First-principles data

Compound, Case, Theory, Remark, Result
amorphous Al2O3 surface with an OH density of 7.2 nm⁻², "reaction O-H* + MoCp2H2 → O-MoH2(C5H5)* + CpH (MoCp2H2 = bis(cyclopentadienyl)dihydridomolybdenum) at a full inhibitor layer of bis(dimethylamino)dimethylsilane (bound by SiMe2(NMe2)2 + H* → SiC4H12N* + C2H7N; 1.8 per nm²), less one molecule per cell,, 1.11 nm² cell", ωB97M-V//r2SCAN+rVV10, not checked against measurements; one patch of a glass that a learned potential made; the slab has a lower form, "transition-state energy (relative to the separated reactants) 1.30 eV; activation barrier (from the adsorbed state) 2.54 eV; shift of the transition-state energy by the inhibitor (inhibited less uninhibited surface, each at its best site) 0.37 eV; reaction energy (from the separated reactants to the adsorbed products) 0.54 eV; reaction energy (from the separated reactants to the separated products) 0.86 eV"
Cu(111) (clean surface), "reaction Hf(OtBu)4 → C16H35HfO4* + H* (by C-H scission; Hf(OtBu)4 = tetrakis(tert-butoxo)hafnium) at a full inhibitor layer of aniline (bound by aniline → C6H6N* + ½ H2; 5.4 per nm²), less one molecule per cell,, 1.48 nm² cell", rev-vdW-DF2//r2SCAN+rVV10, not checked against measurements, "transition-state energy (relative to the separated reactants) 2.65 eV; activation barrier (from the adsorbed state) 3.38 eV; shift of the transition-state energy by the inhibitor (inhibited less uninhibited surface, each at its best site) 2.19 eV; reaction energy (from the separated reactants to the adsorbed products) 2.25 eV"